Simulation summary

According to DFT-PBE, In3Ga3As4PSb [Pm] has an energy of mixing from In3Ga3As5Sb and In3Ga3P5Sb in the Pm structure of 3.102 meV/atom.